Compound & Case & Functional & Unit cell dimension a [Å] & ⟨d⟩ from the doped site to its 8 NNs [Å] & Relative change in mean atomic volume [%] \\
\hline
Mo & Ni at a substitutional site (Ni_Mo), 1 out of 32 & DFT-PBE & 3.153 & 2.744 & -0.792 \\